r2SCAN+rVV10 run on bare Mo(110), AlCl3 adsorbed, 1.12 nm² cell finished: nearest-neighbor distance from the molecule's Al to surface Mo = 2.58 Å, nearest-neighbor distance from the molecule's Cl to surface Mo = 2.59 Å, adsorption-induced elongation of the molecule's longest-stretched Al-Cl bond = 19 %, net Bader charge on the adsorbed molecule = -0.57 e